{"formula": "AgCuIn2S8Sb2", "sg": "Imm2", "xc": "r²SCAN+D3(BJ)", "electronic DOS in a window of about ±0.4 eV centered on the Fermi energy [states/eV per atom]": 0.284, "ΔH_mix relative to AgInSbS4 (Imma) and CuInSbS4 (Imma) [meV per atom]": 5.086}
{"formula": "In4IrLa", "sg": "Pmma", "case": "neutral Ir vacancy defect, supercell size: 24 atoms, reference: pure elements", "xc": "DFT (r2SCAN)", "formation energy [eV]": 1.46}
{"formula": "O4VW(001) surface", "sg": "P-42_1m", "case": "11.1 Å thick film", "xc": "DFT-PBEsol", "remark": "doubtful: the cell isn't fully relaxed", "magnetization M [Bohr magnetons per atom]": 0.21}
{"formula": "D022 Ni3Ta", "sg": "I4/mmm", "xc": "DFT (r2SCAN)", "formation energy from the elements [eV atom⁻¹]": -0.34}